Calculated properties

Calculations on an ordered monolayer of the alkyne C20H38 (C-H* + R-C≡CH → C-CH=CHR*, R = octadecyl) on H-terminated diamond(111), with one H on each top C atom (5.21 molecules per square nanometre, with 2 in the computational cell) with BEEF-vdW on rev-vdW-DF2 geometries (remark: this kind of calculation missed its lab check; such changes were mostly too negative) yield a Φ_coated − Φ_uncoated (step in E_vac at zero band bending) of -0.37 eV.
With transition-state theory on HSE06-D3(BJ)//r²SCAN+rVV10, we obtain for the reaction N-H* + Pt(MeCp)Me3 → N-Pt(MeCp)Me2* + CH4 (first ligand exchange) on β-Si3N4(0001) with NH2 at 6.0 × 10¹⁴ cm⁻² and NH at 6.0 × 10¹⁴ cm⁻² (computational cell spanning 1.50 nm^2) (remark: r2SCAN+rVV10 missed its lab check on barriers) a log10 of the first-order rate constant in s⁻¹ for barrier crossing from the adsorbed state at 100 °C of -14.5, a log10 of the first-order rate constant in s⁻¹ for barrier crossing from the adsorbed state at 200 °C of -8.8, a log10 of the first-order rate constant in s⁻¹ for barrier crossing from the adsorbed state at 300 °C of -5.1 and a log10 of the first-order rate constant in s⁻¹ for barrier crossing from the adsorbed state at 400 °C of -2.4.
With harmonic transition-state theory on rev-vdW-DF2, we obtain for the dissociation of adsorbed Ni(CH2CHCH2)2 into adsorbed Ni(CH2CHCH2) and CH2CHCH2 on Si-terminated NiSi2(111) with 15.6 preadsorbed Ni atoms per nm² (periodic surface cell of 1.15 square nanometres) (remark: this method missed its lab check on clean surfaces' barriers; an earlier saddle may be higher) a common logarithm of the rate constant of the back reaction in s⁻¹ per site, at 300 °C and unit coverages of 11.1 and a common logarithm of the reaction probability per molecule striking the surface from the gas at 300 °C of 0.0.
With HSE06 on r²SCAN geometries, we obtain for an O atom (bonded to 1 Ga and 3 Zn; 2.89 Å from the defect) at an O vacancy with one H 2.3 Å away (charge -1; as H on metal; the missing O was bonded to 1 Ga and 3 Zn; the metals nearest to the vacant site are Zn at 1.3 Å, Ga at 1.5 Å, Zn at 2.0 Å, Zn at 2.4 Å and Zn at 3.5 Å) in a-Ga-Zn-O (cation ratio Ga:Zn = 1:5) (remark: such values missed their lab check; a learned potential made the glass; metals trap two of the electrons, and in HSE06 such forms are almost never as stable as charge +1) an electric quadrupole coupling constant C_Q of the O-17 nucleus of -2.00 MHz.
With r2SCAN, we obtain for an O atom (bonded to 3 Ga; 2.74 Å from the defect) at interstitial H (charge +1; as a hydroxyl; nearest metals Ga at 2.3 Å, Zn at 2.4 Å, Zn at 2.8 Å, Ga at 3.0 Å and Ga at 3.3 Å) in a-Ga-Zn-O (cation ratio Ga:Zn = 5:1) (remark: not checked against measurements; a learned potential made the glass; without the cell's charged background, about 0.2 eV higher per unit of positive charge; with the core hole its sign may differ) an O 1s XPS binding energy shift (initial-state approximation) referenced to the mean of all O sites in the defect-free film of 0.02 eV and a defect-induced initial-state shift in the O 1s binding energy of the same atom of 0.47 eV.
Calculations on the etch step (*Si)2SiBr2 + Br2(g) → (*Si)SiBr3 + *SiBr (Br2 breaking the Si-Si back bond; once the site has reacted with 1 Br2) on Si(100) 2×1 with both atoms of every dimer bearing one Br (in-plane supercell area: 1.18 nm2) with HSE06-D3(BJ)//r²SCAN+rVV10 (remark: not checked against measurements; includes the strain of a crowded layer; one ligand starts as a bridge to another atom) yield an energy of adsorption before the reaction step (negative if bound) of -0.36 eV.
With r2SCAN, we obtain for an O atom (of a hydroxyl; neighbours Zn at 1.98 Å (which has 4 O), In at 2.15 Å (5 O), Zn at 2.20 Å (4 O); H at 1.004 Å; 1.0 Å from the defect) at interstitial H (charge +1; as a hydroxyl; nearest metals Zn at 2.5 Å, Zn at 2.5 Å, In at 2.6 Å, Zn at 2.9 Å and Zn at 2.9 Å) in amorphous In-Zn oxide (In:Zn = 1:1) (remark: not checked against measurements; a learned potential made the glass; without the cell's charged background, about 0.2 eV higher per unit of positive charge; with the core hole its sign may differ) an O 1s XPS binding energy shift (initial-state approximation) referenced to the mean of all O sites in the defect-free film of 1.24 eV and a defect-induced initial-state shift in the O 1s binding energy of the same atom of 1.55 eV.
Calculations on an ordered monolayer of the phosphonic acid C11H25O3P (R-PO(OH)2 → RPO3H* + H*, R = undecyl, H* on a surface anion) on clean AlN(10-10) surface with r²SCAN+rVV10 on rev-vdW-DF2 geometries (remark: not checked against measurements; a small difference, which magnifies errors; at one density or more, protons moved, so the layer isn't quite the equation's product) yield a ΔE_rxn per additional molecule for a coverage change from 2.59 to 3.24 nm⁻² (exothermic if negative) of -8.5 eV.
With LC-ωPBE-D3(BJ)/SMD//B3LYP-D4, we obtain for In-P bond oxidation by H2O2 + H3O⁺ (aqueous, In(OH)2(H2O)-PH2 cluster as a model for InP) (3 additional explicit water molecules, 1 M preassociated etchant, stepwise oxidation) (remark: this method missed its lab check; the metal has fewer neighbors than in many solids, so may react far more easily than its film; the metal may hold too few waters; ωB97M-V's barriers on metals are below measured ones) an overall free-energy barrier ΔG‡ (25 °C, largest climb from the reactants or any earlier minimum) of 126.1 kJ/mol and a log10 of the Eyring rate constant per bond (s⁻¹) at 25 °C and 1 M preassociated etchant of -9.3.
Calculations on a boron–silicon defect pair (B_{Si}–Si_{Hf}) in tetragonal HfSiO4 in I41/amd, No. 141 (charge 0, spin 1/2, about C1 symmetry, nucleus: O with 2 Si at 1.67 to 1.86 Å and 1 Hf at 2.24 Å, 2.48 Å from the atom with the most spin) with HSE06 (remark: a lower, rearranged state exists) yield a ¹⁷O A_iso of -12.7 MHz, an anisotropic part b of the ¹⁷O hyperfine interaction (A∥ = a_iso + 2b) of -6.73 MHz, an oxygen-17 quadrupole coupling constant (QCC) of 4.46 MHz, a quadrupole asymmetry parameter of 0.73, a Voronoi atomic spin population ρ of 0.036 electrons and a s contribution to the site's PAW-sphere spin magnetisation of 0.002 electrons.
With r²SCAN+rVV10, we obtain for a surface Cu atom (bonded to 9 Cu, and to N of the adsorbate; 0.2 Å above the adsorbate-free surface's top heavy atom) beside intact adsorbed HNEtMe on clean (111) surface of copper (adsorbed at a surface density of 1.14 × 10¹⁴ per cm²) a min. Cu-Cu bond distance of 2.54 Å, a longest Cu-Cu bond distance of 2.62 Å and a Cu–N(ads) bond length of 2.13 Å.
With HSE06-D3(BJ)//r²SCAN+rVV10, we obtain for the reaction O-InMe(dmp)* + H2O → O-In(OH)(dmp)* + CH4 (co-reactant's ligand exchange; following O-H* + InMe2(dmp) → O-InMe(dmp)* + CH4; the grafted In is bonded to two OH of the surface; dmp = 3-dimethylaminopropyl) on hydroxylated rutile SnO2(110), with 4.7 terminal OH and 4.7 bridging OH per nm² (1.29 nm² cell) (remark: not checked against measurements; sensitive to the slab's thickness) an energy of adsorption before reaction, with negative values for bound states of -0.71 eV, an E_rxn (separated products vs. separated reactants) of -0.84 eV, a reaction energy excluding product desorption (separated reactants to adsorbed products) of -1.07 eV and an energy of desorption of the gaseous product of 0.23 eV.
Calculations on the etch step (*O)SiF3 + H(g) → *O• + SiHF3(g) (H• breaking the last Si-O back bond, from the Si side; once the site has reacted with 1 HF) on α-quartz SiO2(0001) with 9.7 geminal silanols per nm² (1.44 nm² cell) with HSE06-D3(BJ)//r²SCAN+rVV10 with a CCSD(T) cluster correction (remark: not checked against measurements) yield an energy change on adsorption of the intact reactant (negative if bound) of 0.00 eV, an energy of reaction for infinitely separated reactants and products of 2.18 eV, a final-state energy relative to the separated reactants (products still adsorbed) of 1.80 eV and a desorption energy E_des of the volatile product of 0.39 eV.
With HSE06, we obtain for Hf on Ga's site next to a vacancy of Ga in β-Ga2O3 in C2/m (on the Ga site with 4 O neighbours at a mean 1.84 Å and the Ga site with 4 O neighbours at a mean 1.84 Å, net spin 1 μB at charge +1 and 2 μB at charge 0, in a metastable form at charge +1) (remark: it has rearranged away from the named sites; one charge is never the lowest (negative U); may be a broken-symmetry spin state; its two charges lie on unlike sites) a mass-weighted displacement ΔQ between charge states +1 and 0 of 2.49 amu^½ Å and a maximum ionic displacement between the +1 and 0 charge states of 0.25 Å.
Calculations on the gas-phase ion-pair formation e⁻ + SiCl3(NMe2) → SiCl3⁻ + NMe2⁺ (rearranged) + e⁻ with B2GP-PLYP-D3(BJ)//ωB97X-D3(BJ) (remark: not checked against measurements) yield a thermodynamic energy threshold E_thr at 0 K of 7.04 eV.
With r2SCAN, we obtain for oxygen-vacancy–fluorine complex near the interface of an amorphous HfO2 film on amorphous In2O3 (d_int = 0.6 Å (in a-In2O3, from interface #1)) (remark: one site in one model; a lower state of another sort isn't counted; a lower structure may be missing; not checked against measurements) a binding energy (positive if bound) relative to interstitial F 5.8 Å into the amorphous In2O3, Fermi level at the VBM of amorphous In2O3 of 1.40 eV.